Calculations on the (110) face of ZnGeAsP in I212121 with band alignment (HSE06, as a correction to r2SCAN+rVV10) (remark: about 0.4 eV more on a face of like energy) yield a ΔE_c relative to CdTe (HSE06, most stable surface) of 0.40 eV.